First-principles data

- magnesium cadmium telluride MgCdTe2 (P-4m2, no. 115), +3% biaxial strain in the (001) plane: PBEsol0 calculated band gap 2.6 eV